The reaction [C6H5FN]* + HfCl4 → Cl* + [C6H5FN]HfCl3 at a full inhibitor layer of FC6H4NH2 (bound by FC6H4NH2 + OH* → C6H5NF* + H2O; 3.3 per nm²), less one molecule per cell, on a-HfO₂ slab with 6.7 surface OH per nm² (1.19 nm² surface unit cell) was studied in HSE06-D3(BJ)//r2SCAN+rVV10 (remark: not checked against measurements; in the adsorbed product the ligand only bridges to the surface; one patch of a glass that a learned potential made), where its reaction energy to the adsorbed products, relative to the separated reactants equals -1.80 eV.
Within transition-state theory on HSE06-D3(BJ)//r2SCAN+rVV10, the reaction C4H9S* + H* → BuSH at a full inhibitor layer of butanethiol (bound by BuSH + OH* → C4H9S* + H2O; 5.8 per nm²) on hydroxylated hexagonal La₂O₃(0001) (10.0 OH/nm²) (1.20 nm² surface unit cell) (remark: r2SCAN+rVV10 missed its lab check on layers' densities and losses; the slab has a lower form; the surface has many forms, and lower ones may exist) is found to have an Ea(forward, 250 °C) in the Arrhenius rate law of 0.80 eV, a log10 of the forward reaction rate constant in s⁻¹, T = 250 °C of 5.1, a log10 of the reverse rate constant in s⁻¹ at 250 °C of 12.1, an Arrhenius activation energy of the gaseous product's desorption step, 250 °C of 0.83 eV and a decadic logarithm of the rate constant for release of the gaseous product from the surface in s⁻¹ at 250 °C of 9.9.